DFT results

At the HSEsol level, In on Hf's site next to a vacancy of O in monoclinic HfO2 (P21/c) (in its lowest form at each charge) (remark: not checked against measurements) shows a lowest principal value of the elastic dipole (positive if it expands the crystal) (charge -1, Fermi level at the valence band top) of -0.6 eV, a middle principal value of the elastic dipole (positive if it expands the crystal) (charge -1, Fermi level at the valence band top) of 1.8 eV and a highest principal value of the elastic dipole (positive if it expands the crystal) (charge -1, Fermi level at the valence band top) of 3.5 eV.
According to DD-r2SCAN, Ti on Zr's site next to interstitial O in monoclinic ZrO2 (P21/c) (in its lowest form at each charge) (remark: the supercell may bias an open shell's anisotropy; not checked against measurements) has a lowest principal value of the elastic dipole (positive if it expands the crystal) (charge +1, Fermi level at the valence band top) of -9.3 eV, a middle principal value of the elastic dipole (positive if it expands the crystal) (charge +1, Fermi level at the valence band top) of 4.2 eV and a highest principal value of the elastic dipole (positive if it expands the crystal) (charge +1, Fermi level at the valence band top) of 7.3 eV.
At the DD-r2SCAN level, a Si$_\text{C}$-H$_\text{i}$ pair in 4H-SiC (P6$_{3}$mc) (in its lowest form at each charge) (remark: not checked against measurements) shows a lowest principal value of the elastic dipole (positive if it expands the crystal) (charge -1, Fermi level at the valence band top) of 24.1 eV, a middle principal value of the elastic dipole (positive if it expands the crystal) (charge -1, Fermi level at the valence band top) of 24.7 eV and a highest principal value of the elastic dipole (positive if it expands the crystal) (charge -1, Fermi level at the valence band top) of 31.8 eV.
According to HSE, a Zn$_\text{Si}$-Cr$_\text{i}$ pair in c-Si (in its lowest form at each charge) has a lowest principal value of the elastic dipole (positive if it expands the crystal) (charge 0) of 2.3 eV, a middle principal value of the elastic dipole (positive if it expands the crystal) (charge 0) of 6.0 eV and a highest principal value of the elastic dipole (positive if it expands the crystal) (charge 0) of 9.6 eV.
According to HSE, Y on Al's site next to Zn on Al's site in wurtzite AlN (P63mc) (in its lowest form at each charge) (remark: not checked against measurements) has a lowest principal value of the elastic dipole (positive if it expands the crystal) (charge -1, Fermi level at the valence band top) of 11.8 eV, a middle principal value of the elastic dipole (positive if it expands the crystal) (charge -1, Fermi level at the valence band top) of 27.3 eV and a highest principal value of the elastic dipole (positive if it expands the crystal) (charge -1, Fermi level at the valence band top) of 28.2 eV.
According to HSE, a Cd$_\text{Ga}$-Mn$_\text{Ga}$ pair in alpha-GaN (in its lowest form at each charge) (remark: not checked against measurements) has a lowest principal value of the elastic dipole (positive if it expands the crystal) (charge -1, Fermi level at the valence band top) of 8.4 eV, a middle principal value of the elastic dipole (positive if it expands the crystal) (charge -1, Fermi level at the valence band top) of 13.6 eV and a highest principal value of the elastic dipole (positive if it expands the crystal) (charge -1, Fermi level at the valence band top) of 13.9 eV.
According to HSE, a Fe$_\text{B}$-V$_\text{B}$ pair in zinc-blende BN (in the lowest form on its migration path) (remark: not checked against measurements) has a lowest principal value of the elastic dipole (positive if it expands the crystal) (charge -3, Fermi level at the valence band top) of 14.7 eV, a middle principal value of the elastic dipole (positive if it expands the crystal) (charge -3, Fermi level at the valence band top) of 28.8 eV and a highest principal value of the elastic dipole (positive if it expands the crystal) (charge -3, Fermi level at the valence band top) of 34.3 eV.
At the r²SCAN level, a N$_\text{O}$-N$_\text{O}$ pair in α-quartz GeO$_{2}$ (in its lowest form at each charge) (remark: not checked against measurements) shows a lowest principal value of the elastic dipole (positive if it expands the crystal) (charge 0) of -12.0 eV, a middle principal value of the elastic dipole (positive if it expands the crystal) (charge 0) of -3.0 eV and a highest principal value of the elastic dipole (positive if it expands the crystal) (charge 0) of 4.0 eV.